DFT results

β-Si₃N₄ (P6₃/m, No. 176), phosphorus-for-silicon substitution, 1E20 defects/cm3 of charge -3, P shifted off its lattice site (interstitial-like, adjacent vacancy), no phonon scattering by carriers, direction-averaged; HSE06 (partly with r2SCAN force constants) + T-matrix and Boltzmann transport (remark: the same calculation in r2SCAN missed its lab check on dopants that give free carriers; the defect's scattering is probably a little low; may not be converged in the phonon mesh; this method makes the pure crystal's conductivity far too high; a defect's relative effect may be much too large); decrease in the lattice contribution to the thermal conductivity at 300 K: 59 %